DFT results

compound  space group  case  method  remark  result  experiment
trigonal Mo₇RuN₈  No. 164  -  PET-OMat-S (machine-learned potential)  -  B_0 339 GPa  -
In2NAs  P3m1  (11-20) surface, 3.9 Å film  PBEsol  -  γ_surf 0.32 J/m2  -
hexagonal Ti₆ZnSn  No. 187  -  BLYP  -  computed E_gap (HOMO-LUMO) 0.000 eV  -
Heusler FeCo₂In  No. 225  -  PBEsol  -  average Fermi velocity 5.556 10⁵ m/s; maximum local spin moment 2.776 μB  -
rhombohedral GeSb₂Se₄  No. 160  ultrathin sheet, 1L  HSE06  doubtful  electron affinity (EA) 4.69 eV  -
orthorhombic ZrPtSi₂  No. 26  neutral vacancy on the platinum sublattice (V_Pt), periodic cell with 32 atoms  r2SCAN  -  DOS within ~0.4 eV of E_F 0.451 states/eV per atom  -
hexagonal Mg₅In  No. 189  neutral indium self-interstitial (Inᵢ), periodic cell with 36 atoms  PBEsol  -  DOS within ~0.4 eV of E_F 0.393 states/eV per atom  -
tetragonal ordered In₀.₅Al₀.₅Sb  No. 115  neutral vacancy on the indium sublattice (V_In), periodic cell with 32 atoms  PBEsol  doubtful  net spin magnetization integrated over the cell 0.353 μB; maximum local spin moment 0.022 μB  -
tetragonal ordered Al₀.₅In₀.₅P  No. 115  -  WC  -  modulus of rigidity (Hill average) 37.76 GPa; Hill-averaged Young's modulus 97.00 GPa; energy relative to the composition-weighted average of AlP and InP in their F4̄3m forms 11.24 meV/atom; ν (Hill average) 0.285; longitudinal sound speed in the polycrystalline material 5.856 km/s; isotropic aggregate V_S 3.213 km/s  -
cubic ordered Cs₀.₂₅Rb₀.₇₅(110) surface  No. 225  12.0 Å thin film  r2SCAN  doubtful: it includes the strain energy of another functional's geometry  γ_surf 0.08 J/m2  -
tetragonal LaOBiS₂  No. 129  -  LDA  -  enthalpy of formation -1.88 eV atom⁻¹  -
rhombohedral Co₂Cu₃  No. 166  substitutional nickel on the cobalt site (Ni_Co), dopant: Ni, 25%  PBE  doubtful  net spin magnetization integrated over the cell 4.943 μB  -
orthorhombic ordered WGe₀.₅Si₁.₅  No. 38  -  r2SCAN  -  volume per atom 13.8 Å³ per atom  -
monoclinic KCrP₂S₇  No. 5  neutral vacancy on the sulfur sublattice (V_S) (site 4 of 4), relative to the pure elements, supercell of 33 atoms  PBEsol  doubtful: it includes the strain energy of another functional's geometry  formation energy 1.50 eV  -
hexagonal tungsten mononitride(101̄0) surface  No. 186  7.5 Å thin film  RPBE  -  DOS within ~0.4 eV of E_F 0.577 states/eV per atom  -
BiInSe₃  -  neutral vacancy on the indium sublattice (V_In) in a sheet, periodic cell with 20 atoms  PBE  doubtful  net spin magnetization integrated over the cell 1.012 μB  -
monoclinic TiGeSi(001) surface  No. 15  6.5 Å thin film  LDA  -  vacuum work function 4.08 eV  -
HfTi4N5  R-3m  -  r2SCAN  -  unit cell dimension a 3.045 Å; length of lattice vector c 37.08 Å  -
NiCu2  C2/m  (110) surface, 4.9 Å film  EAM (force field)  -  γ_surf 2.60 J/m2  -
tetragonal SrAgCoAs₂  No. 129  -  PBE  -  volume per atom 19.5 Å³ per atom  -
trigonal KTlTiF₆  No. 156  -  PBE0  -  computed band-gap energy 5.89 eV  -
Ba2ScTaO6  P4/mmm  neutral O vacancy (next to 2 Sc), 30-atom cell, from the pure elements  LDA  doubtful: it includes the strain energy of another functional's geometry  formation energy 6.24 eV  -
W2S3Se  C2/m  Fe substituting for W (next to 4 S and 2 Se), 1 in 8  PBE+D3(BJ)  -  net spin magnetization integrated over the cell 2 μB; maximum local spin moment 1.771 μB  -
ZrSnS2Se2  Pm  sheet, 1 layer  HSE06  -  computed band-gap energy 0.64 eV  -
BaSrF4  Pmn21  (100) surface, 4.0 Å film  PBE  -  average nearest-neighbour interatomic distance 2.437 Å; film thickness (nucleus to nucleus) 2.614 Å; minimum nearest-neighbour distance 2.393 Å  -
wurtzite aluminum arsenide(101̄0) surface  No. 186  14.0 Å thin film  HSE06@PBE  -  ionisation energy 5.71 eV  AlAs (F-43m): ionisation energy 6 eV
argutite (germanium oxide)  -  (100) facet, 6.7 Å thin film  HSE06@PBE  -  computed band-gap energy 3.80 eV  bulk GeO2 (rutile, P42/mnm): band gap 4.68 eV
InGaAsP  Pmn21  -  PBEsol  -  enthalpy of formation -0.26 eV atom⁻¹  -
tetragonal dicopper oxide  No. 134  substitutional nitrogen on the oxygen site (N_O), (001)-oriented, in-plane biaxial strain of +0.8%, 1 of 8 sites doped  SevenNet-0 (machine-learned potential)  -  ΔE_sub 2.27 eV  -
MoSi2-type Ti₂Zn  No. 139  -  LDA  -  DOS within ~0.4 eV of E_F 0.945 states/eV per atom  -
Sc3In2AlN6  C2/m  (100) surface, 20.3 Å film  PBE  -  computed band-gap energy 1.49 eV  -
Sn3SiC4  P-43m  neutral Si-on-Sn antisite, 32-atom cell  HSE06  -  computed maximum gap around the Fermi energy 2.270 eV; computed E_gap (HOMO-LUMO) 2.270 eV  -